- rock-salt KCl in Fm-3m: r²SCAN+D3(BJ) K<sub>0</sub> 22 GPa; vs experiment: bulk modulus = 18.4 GPa
- TiSi5N8 in I-4: PET-MAD-S 1.6 (machine-learned potential) K<sub>0</sub> 238 GPa
- CoHf<sub>2</sub> in Fm-3m: GGA-PBE K<sub>0</sub> 125 GPa
- ScInN2 in R-3m: PET-OMAD-S (machine-learned potential) K<sub>0</sub> 178 GPa